Simulation summary

According to SOGGA11, the Ru-Pt compound Ru<sub>5</sub>Pt<sub>3</sub> (space group C2/m, no. 12) has a density of states within about 0.4 eV of the Fermi level of 1.156 states/eV per atom.